Compound & Symmetry & Method & Remark & Highest Γ-point phonon frequency [1/cm] \\
\hline
In$_{4}$AuPd & P4/mmm & PET-OMat-S (machine-learned potential) & without LO-TO splitting & 155 \\